Au3Ag in Pmm2 | WC | near-Fermi-level density of states (DOS, window half-width ≈ 0.4 eV) 0.271 states/eV per atom